Calculated properties

DFT-r2SCAN gives Ca$_2$CuN (Cmcm) a bulk modulus of 55 GPa.
DFT-r2SCAN predicts that TiNiIrAl (F$\bar{4}$3m) has a bulk modulus of 211 GPa.
DFT-r2SCAN gives CuNiSeS (R3m) a bulk modulus of 77 GPa.
DFT-r2SCAN predicts that Tb3Cu4Si4 (Immm) has a bulk modulus of 115 GPa.
r2SCAN+rVV10 gives ScGaTe2 (R-3m) a bulk modulus of 38 GPa.
DFT-r2SCAN gives CaAgAl (Imma) a bulk modulus of 64 GPa.
r2SCAN+rVV10 gives C$_9$H$_{15}$N$_9$OZn (Cc) a bulk modulus of 22 GPa.
r2SCAN+rVV10 predicts that CaLa$_2$YSb$_4$ (P2/m) has a bulk modulus of 54 GPa.
DFT-r2SCAN predicts that BiMgF$_6$ (R$\bar{3}$) has a bulk modulus of 22 GPa.
DFT-r2SCAN predicts that Ti$_3$Ni$_4$Sb$_4$ (I$\bar{4}$2m) has a bulk modulus of 125 GPa.
r2SCAN+rVV10 gives Sr4Rh (Cmce) a bulk modulus of 16 GPa.
DFT-r2SCAN predicts that cubic spinel ZnIn$_2$S$_4$ has a bulk modulus of 78 GPa.
DFT-r2SCAN gives Ti$_3$Mo$_2$Rh (P4/mmm) a bulk modulus of 191 GPa.
DFT-r2SCAN predicts that Sm$_2$CoGa$_8$ (P4/mmm) has a bulk modulus of 83 GPa.
DFT-r2SCAN predicts that ScZn$_2$Si$_2$ (C2/m) has a bulk modulus of 87 GPa.
r2SCAN+rVV10 gives La$_4$Ge$_2$SeS (P2/m) a bulk modulus of 65 GPa.